Computed values

| compound | case | method | remark | result |
|---|---|---|---|---|
| amorphous oxide of In and Zn in the atomic ratio 1:3 | O atom (bonded to 1 In and 3 Zn; 2.99 Å from the defect) at interstitial H (charge -1; as a hydroxyl; nearest metals In at 2.3 Å, Zn at 2.4 Å, Zn at 2.6 Å, In at 2.7 Å and Zn at 2.7 Å) | HSE06 on r2SCAN geometries | such values missed their lab check; a learned potential made the glass; it may ionize in a larger cell; metals trap two of the electrons, and in HSE06 such forms are almost never as stable as charge +1; the sign means little, as η is near 1 | ¹⁷O NMR quadrupolar coupling parameter C_Q -3.61 MHz |
| amorphous In-Ga-Zn oxide (In:Ga:Zn = 2:2:1) | O atom (bonded to 1 In and 2 Ga at 1.81 to 2.13 Å), defect-free, quenched sample 6 | HSE06 on r2SCAN geometries | such values missed their lab check; a learned potential made the glass | ¹⁷O NMR quadrupolar coupling parameter C_Q 5.64 MHz |
| a-InGaZnO₄ (cooling rate 3 K/ps) | O atom (bonded to 2 In and 1 Ga; 3.29 Å from the defect) at interstitial H (charge -1; as a hydroxyl; nearest metals Ga at 2.3 Å, Ga at 2.5 Å, In at 2.7 Å, In at 2.9 Å and Ga at 2.9 Å) | LAK on r2SCAN geometries | such values missed their lab check; a learned potential made the glass; it may ionize in a larger cell; metals trap two of the electrons, and in HSE06 such forms are almost never as stable as charge +1; includes a lasting rearrangement of the glass | ¹⁷O NMR quadrupolar coupling parameter C_Q 4.35 MHz |
| amorphous In-Ga-Zn-O (In:Ga:Zn = 5:1:3) | O atom (bonded to 4 In; to 3 In without the defect; 2.72 Å from the defect) at interstitial H (charge -1; as H on metal; nearest metals In at 1.9 Å, In at 1.9 Å, In at 2.5 Å, In at 2.8 Å and Zn at 3.3 Å) | HSE06 on r2SCAN geometries | such values missed their lab check; a learned potential made the glass; usually not the lowest form at this charge | ¹⁷O NMR quadrupolar coupling parameter C_Q 3.86 MHz |
| amorphous In-Ga-Zn-O (In:Ga:Zn = 1:2:1) | O atom (bonded to 1 In and 3 Zn at 1.94 to 2.37 Å), no defects, quench #2 | r2SCAN | such values missed their lab check; a learned potential made the glass | ¹⁷O NMR quadrupolar coupling parameter C_Q -2.97 MHz; electric field gradient asymmetry parameter 0.41 |
| amorphous In-Ga-Zn-O (In:Ga:Zn = 2:1:2) | O atom (bonded to 1 In and 3 Zn; 3.51 Å from the defect) at interstitial H (charge +1; as a hydroxyl; nearest metals Zn at 2.5 Å, Zn at 2.5 Å, Zn at 2.5 Å, In at 2.6 Å and In at 2.7 Å) | LAK on r2SCAN geometries | such values missed their lab check; a learned potential made the glass; the structure isn't a minimum in HSE06; the sign means little, as η is near 1 | ¹⁷O NMR quadrupolar coupling parameter C_Q 1.34 MHz |
| amorphous In-Ga-Zn-O (In:Ga:Zn = 2:1:3) | O atom (bonded to 2 In, 1 Ga and 1 Zn; 3.67 Å from the defect) at interstitial H (charge -1; as H on metal; nearest metals Ga at 1.7 Å, Zn at 2.0 Å, Zn at 2.4 Å, Zn at 2.8 Å and Zn at 3.2 Å) | LAK on r2SCAN geometries | such values missed their lab check; a learned potential made the glass; usually not the lowest form at this charge | ¹⁷O NMR quadrupolar coupling parameter C_Q 2.31 MHz |
| amorphous In-Ga-Zn oxide (In:Ga:Zn = 2:1:1) | O atom (bonded to 2 In and 1 Zn; to 3 In and 1 Zn without the defect; 3.43 Å from the defect) at interstitial H (charge -1; as a hydroxyl; nearest metals Ga at 2.4 Å, In at 2.5 Å, In at 2.6 Å, Zn at 2.7 Å and In at 3.0 Å) | r2SCAN | such values missed their lab check; a learned potential made the glass; it may ionize in a larger cell; metals trap two of the electrons, and in HSE06 such forms are almost never as stable as charge +1 | ¹⁷O NMR quadrupolar coupling parameter C_Q -3.18 MHz; electric field gradient asymmetry parameter 0.66 |
| amorphous oxide of Ga and Zn in the atomic ratio 1:5 | O atom (bonded to 1 Ga and 2 Zn; 3.26 Å from the defect) at an O vacancy (charge 0; the missing O was bonded to 4 Zn; nearest metals Zn at 1.4 Å, Zn at 1.9 Å, Zn at 1.9 Å, Ga at 3.3 Å and Zn at 3.5 Å) | r2SCAN | such values missed their lab check; a learned potential made the glass | ¹⁷O NMR quadrupolar coupling parameter C_Q 5.17 MHz; electric field gradient asymmetry parameter 0.37 |
| amorphous In-Ga-Zn-O (In:Ga:Zn = 10:1:1) | O atom (bonded to 3 In; 2.87 Å from the defect) at interstitial H (charge -1; as H on metal; nearest metals In at 1.9 Å, In at 2.2 Å, In at 2.5 Å, In at 3.4 Å and In at 3.6 Å) | HSE06 on r2SCAN geometries | such values missed their lab check; a learned potential made the glass; usually not the lowest form at this charge; includes a lasting rearrangement of the glass | ¹⁷O NMR quadrupolar coupling parameter C_Q 5.97 MHz |
| amorphous In-Ga-Zn oxide (In:Ga:Zn = 1:3:2) | O atom (bonded to 1 In and 2 Ga; 3.33 Å from the defect) at an O vacancy (charge 0; the missing O was bonded to 2 In, 1 Ga and 1 Zn; nearest metals In at 1.4 Å, Ga at 1.6 Å, In at 2.5 Å, Zn at 2.6 Å and Ga at 3.7 Å) | HSE06 on r2SCAN geometries | such values missed their lab check; a learned potential made the glass | ¹⁷O NMR quadrupolar coupling parameter C_Q 4.54 MHz |
| amorphous oxide of In and Ga in the atomic ratio 2:1 | O atom (bonded to 3 In and 1 Ga at 1.95 to 2.18 Å), no defects, quench #2 | LAK on r2SCAN geometries | such values missed their lab check; a learned potential made the glass | ¹⁷O NMR quadrupolar coupling parameter C_Q -1.76 MHz |
| amorphous In-Ga-Zn-O (In:Ga:Zn = 3:1:2) | O atom (bonded to 1 In, 1 Ga and 1 Zn at 1.80 to 2.12 Å), no defects, quench #7 | r2SCAN | such values missed their lab check; a learned potential made the glass | ¹⁷O NMR quadrupolar coupling parameter C_Q 5.03 MHz; electric field gradient asymmetry parameter 0.28 |
| amorphous In-Ga-Zn-O (In:Ga:Zn = 1:1:2) | O atom (neighbours Ga at 1.92 Å (which has 5 O), Zn at 2.04 Å (4 O), Zn at 2.14 Å (4 O), In at 2.19 Å (6 O); 2.29 Å from the defect) at an O vacancy holding one H (charge +1; as H on metal; the missing O was bonded to 1 In, 1 Ga and 2 Zn; nearest metals Zn at 1.6 Å, In at 2.0 Å, Ga at 2.5 Å, Zn at 3.1 Å and Zn at 3.3 Å) | LAK on r2SCAN geometries | such values missed their lab check; a learned potential made the glass; includes a lasting rearrangement of the glass | ¹⁷O NMR quadrupolar coupling parameter C_Q -1.81 MHz; electric field gradient asymmetry parameter 0.27 |
| amorphous In-Ga-Zn-O (In:Ga:Zn = 1:1:4) | O atom (bonded to 1 Ga and 2 Zn at 1.82 to 1.98 Å), no defects, quench #1 | HSE06 on r2SCAN geometries | such values missed their lab check; a learned potential made the glass; the sign means little, as η is near 1 | ¹⁷O NMR quadrupolar coupling parameter C_Q 4.85 MHz |
| amorphous oxide of In and Zn in the atomic ratio 1:1 | O atom (bonded to 1 In and 3 Zn at 1.91 to 2.25 Å), no defects, quench #2 | r2SCAN | such values missed their lab check; a learned potential made the glass; the sign means little, as η is near 1 | ¹⁷O NMR quadrupolar coupling parameter C_Q -1.13 MHz; electric field gradient asymmetry parameter 0.92 |
| In₂O₃ in the amorphous phase | O atom (bonded to 4 In at 2.17 to 2.27 Å), no defects, quench #1 | r2SCAN with semicore states | such values missed their lab check; a learned potential made the glass | ¹⁷O NMR quadrupolar coupling parameter C_Q 3.98 MHz |
| amorphous In-Ga-Zn-O (In:Ga:Zn = 4:2:3) | O atom (bonded to 1 In, 1 Ga and 1 Zn at 1.83 to 2.03 Å), no defects, quench #4 | LAK on r2SCAN geometries | such values missed their lab check; a learned potential made the glass | ¹⁷O NMR quadrupolar coupling parameter C_Q 3.71 MHz |
| amorphous In-Ga-Zn-O (In:Ga:Zn = 4:1:1) | O atom (bonded to 2 In and 2 Ga at 1.90 to 2.33 Å), no defects, quench #4 | HSE06 on r2SCAN geometries | such values missed their lab check; a learned potential made the glass | ¹⁷O NMR quadrupolar coupling parameter C_Q -2.41 MHz |
| amorphous oxide of Ga and Zn in the atomic ratio 2:1 | O atom (bonded to 3 Ga; 2.57 Å from the defect) at an O vacancy holding two H (charge +2; as one H on metal and a hydroxyl; the missing O was bonded to 3 Ga; nearest metals Ga at 1.6 Å, Ga at 2.0 Å, Ga at 2.7 Å, Ga at 3.4 Å and Ga at 3.4 Å) | HSE06 on r2SCAN geometries | such values missed their lab check; a learned potential made the glass; includes a lasting rearrangement of the glass | ¹⁷O NMR quadrupolar coupling parameter C_Q 6.03 MHz |
| amorphous In-Ga oxide (In:Ga = 3:1) | O atom (bonded to 2 In and 1 Ga; 3.67 Å from the defect) at interstitial H (charge +1; as a hydroxyl; nearest metals In at 2.5 Å, In at 2.7 Å, In at 2.7 Å, In at 2.9 Å and In at 3.0 Å) | LAK on r2SCAN geometries | such values missed their lab check; a learned potential made the glass; includes a lasting rearrangement of the glass | ¹⁷O NMR quadrupolar coupling parameter C_Q 5.22 MHz |
| Ga₂O₃ in the amorphous phase | O atom (bonded to 3 Ga; 3.56 Å from the defect) at interstitial H (charge +1; as a hydroxyl; nearest metals Ga at 2.4 Å, Ga at 2.4 Å, Ga at 2.7 Å, Ga at 2.7 Å and Ga at 2.7 Å) | HSE06 on r2SCAN geometries | such values missed their lab check; a learned potential made the glass | ¹⁷O NMR quadrupolar coupling parameter C_Q 6.58 MHz |
| amorphous In-Zn oxide (In:Zn = 2:1) | O atom (bonded to 4 In at 2.14 to 2.28 Å) (the 3rd highest in coupling of 3 such), defect-free, quenched sample 1 | r2SCAN | such values missed their lab check; a learned potential made the glass | ¹⁷O NMR quadrupolar coupling parameter C_Q -1.94 MHz; electric field gradient asymmetry parameter 0.60 |
| amorphous In-Ga-Zn-O (In:Ga:Zn = 3:2:1) | O atom (bonded to 3 In and 1 Zn; 3.59 Å from the defect) at interstitial H (charge +1; as a hydroxyl; nearest metals Zn at 2.4 Å, Ga at 2.5 Å, In at 2.6 Å, In at 2.9 Å and Ga at 3.0 Å) | r2SCAN | such values missed their lab check; a learned potential made the glass | ¹⁷O NMR quadrupolar coupling parameter C_Q 3.39 MHz; electric field gradient asymmetry parameter 0.26 |
| amorphous In-Ga-Zn-O (In:Ga:Zn = 3:1:1) | O atom (bonded to 3 In and 1 Ga; 2.90 Å from the defect) at interstitial H (charge -1; as a hydroxyl; nearest metals Ga at 2.3 Å, In at 2.5 Å, In at 2.5 Å, In at 2.8 Å and Ga at 2.9 Å) | HSE06 on r2SCAN geometries | such values missed their lab check; a learned potential made the glass; it may ionize in a larger cell; metals trap two of the electrons, and in HSE06 such forms are almost never as stable as charge +1; includes a lasting rearrangement of the glass; the sign means little, as η is near 1 | ¹⁷O NMR quadrupolar coupling parameter C_Q -1.39 MHz |
| amorphous oxide of In and Ga in the atomic ratio 1:1 | O atom (bonded to 3 In and 1 Ga at 1.88 to 2.47 Å), no defects, quench #3 | HSE06 on r2SCAN geometries | such values missed their lab check; a learned potential made the glass | ¹⁷O NMR quadrupolar coupling parameter C_Q 4.10 MHz |
| amorphous In-Ga-Zn-O (In:Ga:Zn = 5:1:6) | O atom (bonded to 2 In and 2 Zn at 2.01 to 2.59 Å), no defects, quench #2 | HSE06 on r2SCAN geometries | such values missed their lab check; a learned potential made the glass | ¹⁷O NMR quadrupolar coupling parameter C_Q 3.00 MHz |